DFT (r2SCAN) run on In-Ga-O in the amorphous phase (In:Ga at. ratio 1:5), Ga atom (neighbours O at 1.82, 1.83, 1.83 and 1.84 Å; nearest metal Ga at 2.83 Å; 2.02 Å from the defect) at an O vacancy (charge +2; the missing O was bonded to 3 Ga; nearest metals Ga at 2.0 Å, Ga at 2.0 Å, Ga at 2.3 Å, Ga at 2.8 Å and Ga at 3.0 Å) (remark: not checked against measurements; a learned potential made the glass; without the cell's charged background, about 0.2 eV higher per unit of positive charge; with the core hole its sign may differ) finished: Ga 1s BE shift (initial state only) vs. mean Ga BE of the defect-free film = 0.34 eV, ΔEB(Ga 1s, initial state) with respect to the same site in the defect-free cell = 1.01 eV
RPBE at r2SCAN's lattice run on HfO2 (Pca21), C on O's site next to Ta on Hf's site, charge -3, at a 4-fold site of O, C1 symmetry, local vibrational mode: the only one, mainly a stretch of Ta-C (remark: its lab check passed, but had no case like this) finished: harmonic vibrational wavenumber = 855 cm-1
r2SCAN with HSE06 band edges run on luzonite-type Ga0.75Al0.25As, P(Ga), an ordered alloy finished: maximum stable charge state = 2 e
rev-vdW-DF2 run on NiCl2(ads) → NiCl(ads) + Cl(ads) on Ni-terminated δ-Ni2Si(100) (axes b < a < c), Si-precovered at 13.4 nm⁻², 1.05 nm² cell (remark: this method missed its lab check on clean surfaces' barriers; the saddle is mainly another motion than the bond's breaking) finished: ETS relative to the gas-phase reactant = -3.41 eV, change in apparent activation energy relative to the clean surface, both measured from the gas phase = 0.25 eV
r2SCAN ΔSCF on HSE06 geometries run on SiO2-covered 4H-SiC(11-20), O atom (bonded to 2 Si at 1.62 to 1.63 Å with an angle of 139°; 3.2 Å from the defect's centre; 3.5 Å into the amorphous SiO2 from the other interface) at interstitial C (charge -1; spin moment 1 μB; 4.5 Å into the amorphous SiO2 from the interface) in a stack (remark: atoms' shifts narrowly missed their lab check; one small model of the interface; the mean of any spin-split line) finished: O 1s binding energy shift with respect to the same atom without the defect = -0.32 eV
B3LYP-D4/C-PCM with no outer waters run on aqueous [Pb(C2H3N3)2(H2O)3]²⁺, roughly square pyramidal, singlet, ligand bound by 2 ring N, protonated at ring N ×2; ligand, in any protonation state: 1,2,4-triazole finished: shortest bond length from Pb to the ligand's ring N = 2.494 Å, longest bond length from Pb to the ligand's ring N = 2.575 Å, shortest lead–water bond length = 2.591 Å, greatest lead–oxygen bond length to an aqua ligand = 2.720 Å
HISS run on zinc-blende GaAs (F-43m), O on As's site next to a vacancy of Ga, net spin 1 μB at charge -1 and 0 μB at charge -2 (remark: such values missed their lab check) finished: photoluminescence linewidth at 0 K for recombination of a conduction-band electron with the defect in charge state -1 = 0.18 eV, PL FWHM (0 K, hole capture, initial charge -2) = 0.09 eV
rev-vdW-DF2 with spin-orbit coupling run on 6-layer stack of BN in Ab Bc Ab Ca Bc Ca stacking, sites lettered from the bottom, anions in capitals (remark: not checked against measurements) finished: vacuum-aligned VBM (upper-side vacuum as zero, at 0.98 of the Γ-to-K path) = -5.952 eV, fraction of the VBM probability density in layer 1 from the bottom = 0.00 %, fraction of the VBM probability density in layer 2 from the bottom = 0.00 %, fraction of the VBM probability density in layer 3 from the bottom = 0.00 %, fraction of the VBM probability density in layer 4 from the bottom = 2 %, fraction of the VBM probability density in layer 5 from the bottom = 93 %
DFT (r2SCAN) run on Cu (Fm-3m, cubic), Bi(Cu) finished: Bader charge on Bi = 0.16 e, Bi magnetic moment = 0 μ_B, relaxation volume ΔV_rel = 16.5 Å^3, d_min(Bi-Cu) = 2.67 Å
HISS run on interstitial O near the interface of monoclinic HfO2(001) on amorphous SiO2, 2.3 Å into the monoclinic HfO2 from interface 2, bonded to 3 Hf at charge 0, bonded to 3 Hf at charge -2 (remark: one site in one model; a metastable level in HSE06; the defect moves or rebonds away from this site; its depth differs with its charge; the same calculation in HSE06 missed its lab check) finished: E(-1/-2) − Ev, m-HfO2 = 2.46 eV
rev-vdW-DF2 run on the reaction Mo(N(CH3)2)4* → Mo(N(CH3)2)3* + N(CH3)2* on Si-terminated tetragonal MoSi2(112) precovered with 19.4 Mo per nm², 1.65 nm² cell finished: Mo-N separation at the saddle point for the dissociating bond = 2.74 Å, imaginary frequency of the transition state (magnitude, rigid slab) = 72 cm-1, total net Bader charge of the adsorbed species in the TS geometry = -0.93 e, ZPE difference between transition state and initial state = 0.01 eV
ωB97M-V/SMD//B3LYP-D4 run on cleavage of the gallium-nitrogen (Ga-N) bond of the GaN model cluster GaF2(H2O)-NHGa(OH)2(H2O) by H2O2 in water, the O-O bond of H2O2 remaining whole, 3 further explicit waters, etchant at 1 mol/L, a path on which the metal first binds the new group (remark: this method missed its lab check; the metal has fewer neighbors than in many solids, so may react far more easily than its film; the metal may hold too few waters; ωB97M-V's barriers on metals are below measured ones; forms with a further bridge, which can be much lower, were left out) finished: gas-phase electronic component of the free-energy barrier at 25 °C = 75.4 kJ mol⁻¹, contribution of implicit solvation to the free energy of activation at 25 °C = 1.7 kJ mol⁻¹, ZPE contribution to ΔG‡ at 25 °C = -4.0 kJ mol⁻¹, ΔH‡_thermal (25 °C, excl. ZPE) = 0.5 kJ mol⁻¹, entropic component of the activation free energy (−TΔS, 25 °C) = -0.9 kJ mol⁻¹
RPBE//r2SCAN+rVV10 run on Mo(211) + 2.1 N/nm² (adsorbed on the bare surface), 0.97 nm² cell (remark: its electronic state is in doubt; r2SCAN+rVV10 missed its lab check on level shifts; r2SCAN+rVV10's magnetism here may be an artefact) finished: vacuum level relative to the Fermi level = 4.02 eV, ΔΦ relative to the unmodified surface = 0.08 eV
DFT (r2SCAN) run on amorphous Ga-Zn oxide (Ga:Zn = 5:1), O atom (bonded to 3 Ga; 2.76 Å from the defect) at an O vacancy with one H 2.8 Å away (charge -1; as H on metal; the missing O was bonded to 3 Ga; the metals nearest to the vacant site are Ga at 1.5 Å, Ga at 1.6 Å, Ga at 2.3 Å, Ga at 2.9 Å and Ga at 3.1 Å) (remark: not checked against measurements; a learned potential made the glass; metals trap two of the electrons; without the cell's charged background, about 0.2 eV higher per unit of positive charge; with the core hole its sign may differ) finished: O 1s BE shift (initial state only) vs. mean O BE of the defect-free film = -0.17 eV, ΔEB(O 1s, initial state) with respect to the same site in the defect-free cell = 0.00 eV
B3LYP-D4/C-PCM run on second transition state in the aqueous cleavage of the Si-P bond of SiH2(OH)-PH2 (a cluster model of phosphorus-doped silicon) by HF with H3O⁺, 3 further explicit waters, etchant at 1 mol/L, its parts already together, associative path; at this point: H transfer finished: d(Si–P) for the bond to the leaving group = 2.296 Å, absolute value of the imaginary frequency = 1061 cm-1
HSE06 ΔSCF on r2SCAN+rVV10 geometries run on OH-covered β-Ga2O3(010) (terminal hydroxyl density 5.8 nm⁻², bridging hydroxyl density 5.8 nm⁻²), N atom (in C8H24N4Ta; bonded to 2 C and Ta; one of 4 alike) of the adsorbed product of the step O-H* + Ta(NMe2)5 → O-Ta(NMe2)4* + HNMe2, coverage 0.73 per nm² (remark: not checked against measurements; the product may have lower forms) finished: core-level N 1s binding-energy shift relative to N bonded to 2 C and Ta in gaseous Ta(NMe2)5, a mean over 5 such atoms = -0.70 eV